Formula & Space group & Case & Method & Computed minimum direct energy gap [eV] \\
\hline
Al$_4$PAs$_3$ & Pmm2, #25 & +2% (001) biaxial strain & PBEsol+D3(BJ) & 1.060 \\